Computed values

formula	system	functional	remark	result
fluorinated α-Al2O3(0001), with 15.3 F per nm²	ligand transfer F* + AlCl(CH3)2 → CH3* + AlFCl(CH3), which hands CH3 to a top Al atom (originally bonded to 3 O and 3 F; already with 1 CH3 in place of as many F), 1.37 nm² cell	ωB97M-V//r²SCAN+rVV10	not checked against measurements; a surface atom is also pulled from its site; other bonds change too; the product has a lower form	E_rxn, isolated reactants to isolated products 1.76 eV; desorption energy of the volatile product 1.39 eV
CCTBA/clean Ta(110)	coverage 0.81 × 10¹⁴ cm⁻², molecular state	r²SCAN+rVV10	partly dissociated, with a bond stretched by over 18%; at best metastable, as a reacted form is lower in r2SCAN+rVV10	E_def(surface) 1.08 eV; adsorbate deformation energy 14.09 eV; interaction energy of the deformed adsorbate and surface -27.39 eV; dispersion component of the adsorption energy from the nonlocal correlation functional -1.59 eV